Calculated properties

crystal, space group, system, functional, remark, result
Sn4As3S, Cmmm, -, vdW-DF2, doubtful: the cell's symmetry or starting geometry may have kept it from a lower structure, density of states N(E) averaged over approximately EF ± 0.4 eV 0.427 states/eV per atom
YMoN3, P21/m, "(010) surface, 7.3 Å film", LDA, -, VBM depth below vacuum 4.32 eV
SnAs, -, "P_As defect in a sheet, 1 out of 18", r2SCAN+SOC, -, substitution energy 0.19 eV
orthorhombic La4Pt2AuPb, Pmm2, -, vdW-DF3-opt1, doubtful: it includes the strain energy of another functional's geometry, energy relative to the composition-weighted average of La4Au3Pb and La4Pt3Pb in their Pmm2 forms 9.079 meV per atom